Simulation summary

| Formula | Space group | Case | Theory | Result |
|---|---|---|---|---|
| FeCoB | Fmmm | (130) surface | DFT (r2SCAN) | E_surf 2.71 J/m² |
| MgCd2Te3 | Cc, No. 9 | - | DFT (r2SCAN) | clamped-ion permittivity ε∞ computed with the r2SCAN functional 6.44 |
| RaMg2Sb2 | P-3m1, No. 164 | - | r²SCAN+rVV10 | ρ 5.15 g/cm^3; ΔE vs. competing phases -108 meV/atom; E_coh 3.08 eV per atom |
| Ba3CrO5 | I4/mcm, No. 140 | - | r²SCAN+U | cell volume per atom 17.3 Å^3/atom |
| MnCoB | Fmmm | - | DFT (r2SCAN) | ρ 7.58 g/cm^3; ΔE vs. competing phases 152 meV/atom; E_coh 4.94 eV per atom; density of states at the Fermi energy 0.35 per eV per atom |
| NaCuTiS3 | Pnma, No. 62 | - | DFT (r2SCAN) | K0 47 GPa |
| ScTiN2 | R-3m | - | DFT (r2SCAN) | cell volume per atom 10.3 Å^3/atom |
| CuAu2NbTe4 | P-42m, No. 111 | - | r²SCAN+rVV10 | elastic shear modulus 21 GPa; tensile modulus 52 GPa |